Calculated properties

- AuPd3Ta4 in Pm: WC average DOS within approximately ±0.2 eV of the Fermi level 0.706 states/eV per atom
- SnWS2Se2 in P-3m1: RPA@r2SCAN (remark: doubtful: it includes the strain energy of another functional's geometry) ΔH_f -0.40 eV per atom
- NiRuTi2As2 in I-42d: r2SCAN m_h* (harmonic average over directions) 0.612 m_0
- AlLiCu4 in C2/m, +2% [001] uniaxial strain: HISS (remark: doubtful: it relaxed to a cell whose proportions differ from the given one's by over 8%) average DOS within approximately ±0.2 eV of the Fermi level 0.223 states/eV per atom, energy relative to the unstrained structure 1.072 meV per atom, uniaxial tensile stress (negative in compression) 1.051 GPa
- XeN2O4F2 in P-1: r2SCANh calculated min. direct gap 3.477 eV
- Ru5Ti3 in Cmmm: PBEsol ΔH_f -0.41 eV per atom
- Al2Ga3N2P3 in Cm: SevenNet-0 (machine-learned potential) ΔH_f -0.40 eV per atom
- Mo3SnSSe7 in Pm: r2SCAN-L (remark: doubtful: it includes the strain energy of another functional's geometry) ΔH_f -0.47 eV per atom
- H4Hg2As2BrCl in Pmm2: rev-vdW-DF2 ΔH_f -0.13 eV per atom
- TiMo2TaSe8 in P-6m2: GFN1-xTB (tight binding) (remark: doubtful: it relaxed to a cell whose proportions differ from the given one's by over 8%) mean atomic volume 19.6 Å3/atom
- In7Te in Fm-3m, +0.75% uniaxial strain along [110]: MACE-MPA-0 (machine-learned potential) mean atomic volume 28.4 Å3/atom
- rhombohedral NbKO3, (10-10) in-plane biaxial strain of +2%, no out-of-plane cell relaxation: PET-OMat-S (machine-learned potential) energy relative to the unstrained structure 7.146 meV per atom, ⟨σ_∥⟩ (tension positive) 3.824 GPa
- NbAg in P4/mmm: r2SCAN mean atomic volume 17.3 Å3/atom
- In3Y9O2 in P-3m1: r2SCAN average DOS within approximately ±0.4 eV of the Fermi level 0.791 states/eV per atom
- Si-II: OFR2 optical reflectance for 589 nm light 65.44 %, real part of the complex refractive index at 589 nm 4.183, real part of the complex refractive index at 193 nm 0.465, 193 nm extinction coefficient 2.797 [measured: Si (Fd-3m): refractive index 3.48 (at 1550 nm)]
- SnNbS2Se2 in P-3m1: PBEsol+DMFT maximum PM-phase persistent d-shell moment 0.203 μ_B, largest equal-time local magnetic moment of any d shell 1.714 μ_B, quasiparticle mass enhancement factor m*/m_b 1.156
- UVC2 in Pnma, +2.25% uniaxial strain along [001], other dimensions held: HSE06 average DOS within approximately ±0.4 eV of the Fermi level 0.565 states/eV per atom
- NaIrS2 in P-3m1: r2SCAN compression modulus 81 GPa
- InFeLa2 in P4/mmm: PBEsol ΔH_f -0.07 eV per atom
- Ti3Mo4 in I4/mmm, -1.6% biaxial strain in the (001) plane: r2SCAN+SOC average DOS within approximately ±0.2 eV of the Fermi level 0.972 states/eV per atom
- CH6F6N3As in R-3m: r2SCAN+D4 mean atomic volume 9.5 Å3/atom
- GaCo3Mg2 in R-3m: HSE06 (remark: doubtful) compression modulus 91 GPa
- C14H24N2NiO15P4 in C2/c: r2SCAN+rVV10 unit cell dimension a 18.61 Å, b 17.38 Å, c lattice constant 7.194 Å, ρ 1.942 g/cm³, ⟨d_NN⟩ 1.171 Å, β (conventional cell) 109.2 °
- CuO2F in C222_1, biaxially strained by -3% in the (001) plane: HSE06+D3(BJ) (remark: doubtful) calculated min. direct gap 0.823 eV